First-principles data

Within DFT-HSE06, KIr(SO4)2 (C2/m) is found to have a calculated lowest direct bandgap of 3.73 eV and a calculated E_g^SOC of 3.71 eV.

lead chloride iodide (PbICl) (Pnma, #62) was studied in DFT-r2SCAN, where its high-frequency dielectric constant ε_∞ equals 5.75, its wavenumber of the lowest optical phonon at the Γ point equals 22 cm^-1, its highest zone-centre vibrational frequency including the LO shift equals 211 cm^-1 and its average frequency ω_avg of the polar lattice vibrations equals 36 cm^-1.

Within r²SCAN+U+rVV10, CdMn2Br6 (P-31m, #162) is found to have a ρ_calc of 4.70 g/cm^3 and an energy relative to competing phases of 3 meV atom⁻¹.

CaNi2Ge2 (I4/mmm, #139) was studied in linear response in PBEsol, where its electron-phonon coupling strength equals 0.40.

Within DD-RSH-CAM with spin-orbit coupling, AlAsSe3 (Cmc21, #36) is found to have a calculated DD-RSH-CAM direct–fundamental gap difference E_g,dir − E_g of 0.31 eV.

delta′-dititanium nitride was studied in DFT-r2SCAN, where its phonon contribution to the resistivity at room temperature along the best-conducting axis equals 34.96 μΩ cm, its resistivity anisotropy ρ_max/ρ_min equals 1.32, its phonon-limited resistivity at 77 K from the Ziman formula (r2SCAN) equals 3.94 μΩ cm, its temperature coefficient of resistivity (TCR) due to electron-phonon scattering at room temperature, calculated with r2SCAN equals 0.42 % per K, its Drude mean free time of electrons at room temperature from the r2SCAN functional equals 13.4 fs and its ħω_p (r²SCAN) equals 3.09 eV.

Within DFT-r2SCAN, ZrNb5 (P4/mmm, #123) is found to have a formation energy per atom of 0.04 eV atom⁻¹.

RhAgH2 (R-3m, #166) was studied in DFT-r2SCAN, where its electrical resistivity due to phonon scattering at room temperature in the direction of highest conductivity, calculated with r²SCAN equals 7.62 μΩ cm, its ρ_max/ρ_min over crystal directions in r2SCAN equals 1.03, its phonon-limited resistivity at 77 K from the Ziman formula (r2SCAN) equals 0.97 μΩ cm, its relative temperature coefficient of the electron-phonon resistivity, d(ln ρ)/dT, at room temperature equals 0.52 % per K, its Drude mean free time of electrons at room temperature from the r2SCAN functional equals 19.7 fs and its ħω_p (r²SCAN) equals 5.69 eV.

Na2SiS3 (Cmc21, #36) was studied in DD-r²SCANH, where its minimum direct energy gap less the fundamental gap with the dielectric-dependent hybrid DD-r²SCANH equals 0.16 eV.

Within DFT-r2SCAN, lithium orthotitanate (Li4TiO4) (Cmcm, #63) is found to have a calculated lowest direct bandgap of 5.21 eV.

LiPHF5 (P1, #1) (gap: HSE06, wavelength: 157, thickness: 500) was studied in DFT-r2SCAN, where its calculated Kane energy at the minimum direct band gap equals 2.10 eV.

Within DFT-r2SCAN, Sr3Ag2Te2 (R-3m, #166) is found to have a formation energy per atom of -1.26 eV atom⁻¹.